DFT results

formula	method	remark	result
Pm-3m ScAl3(110) on Fd-3m MgAl2O4(110)	r²SCAN+rVV10 with HSE06 band edges	this method failed a lab check: a barrier's change between two metals on one substrate	Schottky barrier Φ_n 2.82 eV; Schottky barrier Φ_p 4.45 eV
cubic rubidium telluride (111) covered by monoclinic Co2Al9(101)	r²SCAN+rVV10	-	closest atomic contact across the interface 2.70 angstrom; interface dipole (ID) 2.90 eV